Computed values

compound; symmetry; system; theory; thermopower at 600 K for a doping level of 1e+18 cm⁻³ [μV K⁻¹]; thermopower at 600 K for a doping level of 1e+19 cm⁻³ [μV K⁻¹]; thermopower at 600 K for a doping level of 1e+20 cm⁻³ [μV K⁻¹]; thermopower at 600 K for a doping level of 1e+21 cm⁻³ [μV K⁻¹]
gamma′-GaSe; R-3m; electrons; r2SCAN+SOC; -478; -299; -162; -77